When Bi2OS2 (P4/nmm) is calculated with rev-vdW-DF2, the density ρ is 7.51 g/cm^3 and the formation energy with respect to competing phases is -7 meV/atom.
We ran DFT-r2SCAN on L12 NbZn3 (Pm-3m) and found that its density ρ is 8.08 g/cm^3, its formation energy with respect to competing phases is -25 meV/atom, its E_coh per atom is 2.91 eV per atom and its Fermi-level density of states is 0.32 per eV per atom.
We ran DFT-HSE06 on BaCuVSe4 (P4/n) and found that its calculated direct gap Eg^dir is 1.80 eV.
When Sc2Ni3GeSi4 (Ibam) is calculated with DFT-r2SCAN, the ΔEf is -0.68 eV per atom.